{"formula": "OsCs5O6", "sg": "C2/m", "xc": "DFT (r2SCAN)", "mean atomic volume [Å³ per atom]": 21.9}
{"formula": "Zn2Pd4La3", "sg": "C2/m", "xc": "DFT (r2SCAN)", "PDOS(EF) of lanthanum 5d orbitals per eV per atom of La": 0.94, "PDOS(EF) of lanthanum 4f orbitals per eV per atom of La": 0.089, "PDOS(EF) of palladium 4d orbitals per eV per atom of Pd": 0.14, "PDOS(EF) of zinc 3d orbitals per eV per atom of Zn": 0.009}
{"formula": "ordered Ta1.5Nb0.5S3", "sg": "P6322", "xc": "DFT (r2SCAN)", "Ta 5d PDOS per atom integrated over occupied states": 4.0, "Nb 4d PDOS per atom integrated over occupied states": 4.1, "barycentre of the filled part of the Nb 4d band referenced to the valence band edge Ev [eV]": -3.34, "S 3p PDOS per atom integrated over occupied states": 4.4, "barycentre of the filled part of the S 3p band referenced to the valence band edge Ev [eV]": -5.00}
{"formula": "VTe3", "sg": "P21/m", "xc": "r²SCAN+rVV10", "Drude plasma frequency [eV]": 1.38, "√⟨v_F²⟩ [×10⁵ m/s]": 2.13, "ρ0 × λ [×10⁻¹⁶ Ω m²]": 59.2, "min. plasma freq. [eV]": 0.83, "plasma frequency along the direction where it is highest [eV]": 1.72, "ρ0λ along the best axis [×10⁻¹⁶ Ω m²]": 40.7}
{"formula": "BiSbO3", "sg": "R-3", "xc": "r²SCAN+rVV10 shifted to the HSE06 gap", "refractive index at 589 nm (E ⊥ c)": 2.57, "c-axis refractive index at 589 nm": 2.52}
{"formula": "GaZn7", "sg": "I4/mmm", "xc": "DFT (r2SCAN)", "mean atomic volume [Å³ per atom]": 14.7}
{"formula": "Zn3Sr2Si", "sg": "Fmmm", "xc": "DFT (r2SCAN)", "ħω_p (intraband, unscreened) [eV]": 3.12, "minimum Drude plasma frequency over polarization directions [eV]": 1.66, "lowest-energy plasmon [eV]": 11.22, "plasmonic quality factor −ε1/ε2 at 633 nm": 0.94, "solar-weighted absorptance of an optically thick sample [%]": 40, "daylight transmittance of a 10 nm film [%]": 47}
{"formula": "Y2LaLi3Se6", "sg": "C2/m", "xc": "hybrid DFT (HSE06)", "calculated smallest valence-to-conduction band separation at the same k-point [eV]": 2.94, "calculated band gap with SOC [eV]": 2.35}